DFT results

crystal	symmetry	system	theory	remark	result
ZrHf3O8	No. 25	neutral O monovacancy (VO) (site 6 of 6), 24-atom cell, from the pure elements	DFT-PBEsol	doubtful: it includes the strain energy of another functional's geometry	energy of formation 6.6 eV
GaAlO3	R3c	In substituting for Ga, 1 in 8	DFT-PBE	-	cell length a 4.972 Å; lattice parameter c 13.38 Å; average nearest-neighbor distance at the 6-coordinate dopant site 2.163 Å; relative change in mean atomic volume 1.771 %